Computed values

With r2SCAN+rVV10, we obtain for Zr(NEtMe)4 adsorbed on bare Pd(111) (intact molecule, surface coverage 0.61 nm^-2) a shortest Zr-Pd bond length between adsorbate and surface of 2.79 angstrom, a shortest N-Pd bond length between adsorbate and surface of 2.18 angstrom, a largest change in Zr–N bond distance upon adsorption of 0.135 angstrom, a largest change in C–N bond distance upon adsorption of 0.029 angstrom and a largest C-C bond length change, adsorbed minus free molecule of -0.013 angstrom.